Calculated properties

C10H10N4PtS4 (P-1) by r²SCAN+rVV10 → calculated band gap 0.45 eV
CuFeO<sub>3</sub> (R-3) by DFT-HSE06 → calculated band gap 1.73 eV